DFT results

Q: What does r2SCAN give for NiBiO4 (I41md)?
A: The density is 7.870 g/cc, the ⟨dNN⟩ is 1.936 Å, the lattice parameter along the a axis is 6.731 Å, the c is 6.178 Å and the average of the 4 shortest interatomic distances from the Bi site is 2.099 Å.

Task: estimate the r2SCAN result for Na₂SnCl₆ (Fm3̄m).
Answer: density 2.651 g/cc, ⟨dNN⟩ 2.662 Å, lattice parameter along the a axis 9.815 Å and average of the 12 shortest interatomic distances from the Na site 3.470 Å

Task: estimate the r2SCAN result for CuHg₂GaSe₃S (Cm) (ordered Cm structure with 50% unlike-atom pairs).
Answer: density 6.796 g/cc, ⟨dNN⟩ 2.425 Å, lattice parameter along the a axis 11.43 Å, lattice parameter b 8.254 Å, c 8.327 Å and interaxial angle β in the conventional cell 90.41 °

Q: What does PBEsol give for Rh₇Cd (Fm3̄m)?
A: The density is 12.29 g/cc, the ⟨dNN⟩ is 2.710 Å, the lattice parameter along the a axis is 7.664 Å and the average of the 12 shortest interatomic distances from the Cd site is 2.710 Å.

Q: What does r2SCAN give for TaGeNi₁₂Ga₂ (I4/mmm)?
A: The density is 10.08 g/cc, the ⟨dNN⟩ is 2.486 Å, the lattice parameter along the a axis is 5.067 Å, the c is 14.08 Å and the average of the 12 shortest interatomic distances from the Ge site is 2.510 Å.

Task: estimate the rVV10 result for TiVS2Se2 (P-3m1).
Answer: density 4.413 g/cc, ⟨dNN⟩ 2.484 Å, lattice parameter along the a axis 3.426 Å, c 11.88 Å and average of the 6 shortest interatomic distances from the Ti site 2.443 Å

Q: What does PBEsol give for Gd₂WO₆ (I4̄2m)?
A: The density is 7.501 g/cc, the ⟨dNN⟩ is 2.015 Å, the lattice parameter along the a axis is 4.107 Å, the c is 15.60 Å and the average of the 4 shortest interatomic distances from the W site is 1.788 Å.

Task: estimate the HSE06 result for Pb3Mg2S5 (C2/m).
Answer: density 5.935 g/cc, ⟨dNN⟩ 2.669 Å, lattice parameter along the a axis 12.40 Å, lattice parameter b 5.804 Å, c 8.929 Å and interaxial angle β in the conventional cell 133.7 °

Q: What does r2SCAN give for Ag₇Pd₂ (I4/mmm)?
A: The density is 10.67 g/cc, the ⟨dNN⟩ is 2.841 Å, the lattice parameter along the a axis is 2.893 Å, the c is 35.97 Å and the average of the 12 shortest interatomic distances from the Pd site is 2.841 Å.

Task: estimate the r2SCAN result for Ag9Au (P4/m).
Answer: density 11.20 g/cc, ⟨dNN⟩ 2.900 Å, lattice parameter along the a axis 6.508 Å, c 4.089 Å and average of the 12 shortest interatomic distances from the Au site 2.906 Å

Q: What does PBEsol give for RbRhSe2 (R-3m)?
A: The density is 6.151 g/cc, the ⟨dNN⟩ is 2.715 Å, the lattice parameter along the a axis is 3.873 Å, the c is 21.59 Å and the average of the 6 shortest interatomic distances from the Rb site is 3.316 Å.

Task: estimate the PBEsol result for La2NiAgGe4 (Amm2).
Answer: density 7.572 g/cc, ⟨dNN⟩ 2.610 Å, lattice parameter along the a axis 4.302 Å, lattice parameter b 4.329 Å, c 17.31 Å and average of the 5 shortest interatomic distances from the Ag site 2.585 Å